Within HSE06-D3(BJ), the band of the Si-O stretch of O bonded to Hf and Si (mixed with the Hf-O stretch of O bonded to Hf and Si; one mode per cell) at the reacting site after the step O-HfCl3* + H2 → O-HfHCl2* + HCl (earlier: HfCl4 binds at O-H and loses Cl as HCl) on α-cristobalite SiO2(101) with a single-silanol density of 4.9 nm⁻² (cell area 1.6 nm²) (remark: such values missed their lab check in r2SCAN+rVV10; the product may have lower forms) is found to have an ω_harm of 1037 cm-1.